Computed values

Formula	Space group	Case	Theory	Result
LaZn$_{3}$N$_{3}$	#194	Cu on the Zn site (4-fold site), 1 in 18	r2SCAN	cell length a 3.489 Å; lattice parameter c 17.62 Å; mean distance between the dopant and its 4 nearest neighbours 2.166 Å; atomic volume change ΔΩ/Ω$_{0}$ -0.568 %
CsCl-type cobalt aluminide	-	Ti on the Co site, 1 in 16	PBEsol	near-Fermi-level density of states (DOS, window half-width ≈ 0.4 eV) 0.582 states/eV per atom; spin polarisation in the vicinity of the Fermi level 13.47 %; total magnetic moment per cell 2.382 μ_B; largest single-site spin moment (m$_{max}$) 0.373 μ_B
In$_{2}$Sb$_{4}$Te$_{9}$	#8	-	HSE06+D3	average volume per atom 32.0 Å3/atom
Li$_{3}$Al$_{2}$GaO$_{6}$	#8	-	PBEsol	transverse sound velocity v$_{t}$ of the polycrystalline aggregate 3.668 km/s; Debye temperature from elastic constants 559.6 K